Calculated properties

| compound | space group | method | permittivity at 633 nm (ε1) | permittivity at 633 nm (ε2) |
|---|---|---|---|---|
| Sc3NiRu2Ga3 | #189 | r²SCAN | 1.2 | 17 |